DFT results

At the PBEsol level, tetragonal Ti-Cu-Al compound TiCuAl$_{2}$ in P4/mmm shows an enthalpy of formation of -0.34 eV/atom.
According to PBEsol, a freestanding sheet of monoclinic hafnium platinum sulfide (HfPtS$_{4}$) in P2/m (1 layer) has an electron affinity χ of 5.23 eV.
At the PBEsol level, the $\mathrm{Si_{P}}$ defect in orthorhombic sodium tin phosphide (NaSnP) in Cmc2$_{1}$ (under +1% of biaxial strain in the (10-10) plane (on the ordered crystal's own axes), 1 in 8) (remark: doubtful: it includes the strain energy of another functional's geometry) shows a substitutional energy of 1.52 eV.
According to HSE06, zinc telluride (ZnTe) has a calculated energy band gap of 2.31 eV. Experiment gives ZnTe (F-43m) a band gap of 2.3 eV (300 K).
At the MACE-MPA-0 (machine-learned potential) level, the $\mathrm{V_{Si}}$[0] defect (next to 6 Ni and 3 Pd) in trigonal palladium nickel silicide (PdNiSi) in P31m (27-atom cell, from the pure elements) shows a formation enthalpy of 2.93 eV.
According to PBEsol, tetragonal ordered Hf$_{0.5}$Ti$_{0.5}$O$_{2}$(100) in I$\bar{4}$m2 (9.7 Å film) has a calculated energy band gap of 2.33 eV. In experiments on Hf0.5Ti0.5O2 (orthorhombic, Pbcn), the optical gap is 3.42 eV (film, as deposited, indirect allowed transition, XPS Hf:Ti 0.48:0.52, optical absorption).
At the PBEsol level, Ti4Si3Ge in Pmmm shows a N(E) within ~0.4 eV of E$_{F}$ of 0.621 states/eV per atom.
At the PBE+U level, the (010) surface of Li2VO3 in Cc (4.2 Å film) shows a max. atomic spin moment m$_{s}$ of 0.968 μB.
According to GFN1-xTB (tight binding), monoclinic ordered Si$_{2}$Ge$_{0.5}$Sn$_{0.5}$C in Pm (remark: doubtful: it relaxed to a cell whose proportions differ from the given one's by over 8%) has an atomic volume of 16.5 A^3/atom.
At the r2SCAN level, InB3P2Sb2 in R3m shows a calculated largest gap near E$_{F}$ of 0.221 eV and a calculated gap between the highest occupied and lowest unoccupied levels of 0.221 eV.
At the PBEsol level, the $\mathrm{As_{O}}$ defect (next to 1 Cd, 1 Mg and 2 Zn) in monoclinic ordered Mg$_{0.25}$Cd$_{0.5}$Zn$_{0.25}$O in Pm (25% As) shows a length of lattice vector a of 6.178 angstrom, a unit-cell parameter b of 3.313 angstrom, a c lattice constant of 6.306 angstrom, an average nearest-neighbor distance at the 4-coordinate dopant site of 2.523 angstrom and a change in average atomic volume of 16.86 %.
At the PBE level, the $\mathrm{As_{O}}$ defect (next to 2 Rh and 1 Ru) in monoclinic ruthenium rhodium oxide (RuRhO$_{4}$) in P2$_{1}$/c (12.5% As) shows a N(E) within ~0.4 eV of E$_{F}$ of 0.523 states/eV per atom.